tetragonal ScMn₂In₄ in I4/mmm, No. 139
functional: MACE-MPA-0 (machine-learned potential)
mean atomic volume: 21 Å^3/atom